| Crystal | Theory | Remark | Allen-Feldman thermal conductivity at 600 K [W/(m K)] |
|---|---|---|---|
| a-Al0.56Hf0.44O1.59N0.08 | r2SCAN+rVV10 | a learned potential made the glass; this method failed its lab check; its conductivities tend to be low | 1.09 |
| a-LaO1.07N0.29 | r2SCAN+rVV10 | a learned potential made the glass; this method failed its lab check; its conductivities tend to be low | 0.732 |